First-principles data

Be4Se3S (Pmn21) was studied in HSE06 hybrid DFT, where its computed least direct gap equals 4.37 eV, its computed band gap with spin-orbit coupling equals 4.05 eV, its density equals 3.88 g/cm³ and its energy above competing phases equals 14 meV/atom.